Computed values

| Crystal | Space group | Functional | Computed band gap [eV] | experimental value |
|---|---|---|---|---|
| rhombohedral LuFeO3 (lutetium iron oxide) | R-3c | PBEsol+DMFT | 2.9 | LuFeO3 (orthorhombic perovskite, Pnma): optical gap = 2.06 eV (powder, direct-transition Tauc fit, UV-vis absorbance) |